Computed values

At the rev-vdW-DF2//r2SCAN+rVV10 level, the reaction AsH* → As* + H* (decomposition of an adsorbed fragment; the group's H moves to a surface Si atom that is two bonds from its site) bridging the two atoms of one dimer (Si and Si) on (001)-(2×1) surface of Si, clean away from the reaction site (slab model with a 2.36 nm² lateral cell) (remark: r2SCAN+rVV10 missed its lab check on barriers; a spin crossing wasn't calculated; its electronic state is in doubt; the path was followed in a higher electronic state) shows an activation energy of the reverse reaction of 0.76 eV.
At the HSE06-D3(BJ)//r2SCAN+rVV10 with a ωB97M-V cluster correction level, the reaction BH2* + H* → BH* + H2(g) (elimination from an adsorbed fragment; the group's H leaves with the other site's H) at neighbouring atoms of two dimers in one row (Ge-BH2 and Ge-H) on Si(001)-(2×1):H surface, apart from the reacting sites (slab model with a 2.36 nm² lateral cell) (remark: not checked against measurements; a lower path may exist; other bonds change too; the path's product lies well above the lowest; the surface rearranged as it relaxed) shows a reverse barrier height with respect to the products in their adsorbed state of 1.04 eV.
At the r2SCAN+rVV10 level, the etch step (*O)2SiF2 + Cl2(g) → (*O)SiClF2 + *OCl (Cl2 breaking the Si-O back bond) on OH-terminated α-quartz SiO2(0001) (geminal silanols, 9.7 OH/nm²) (simulation box with 1.44 nm² in-plane area) (remark: this method missed its lab check on barriers; a ligand bridges two atoms, which the equation doesn't show; a lower path may exist) shows a reverse barrier height of 0.41 eV.